Calculated properties

compound; system; method; remark; mean internuclear distance r of the bonds taking part in the stretch [angstrom]; Cartesian IFC between the bonded atoms in the bond direction [eV/Å²]
a-SiO2 surface at a coverage of 4.1 OH/nm²; "band of the O-H stretch of OH bonded to Hf (the lower in wavenumber of 2 such; one mode per cell) at the reacting site before the step O-H* + O-Hf(OH)3* → (O)2Hf(OH)2* + H2O (earlier: HfCl4 binds at O-H and loses Cl as HCl, then H2O replaces the grafted group's Cl with OH, releasing HCl (three times)), slab model with a cell area of 1.5 nm²"; r2SCAN+rVV10; one small patch, and a learned potential made the glass; 0.961; 50.3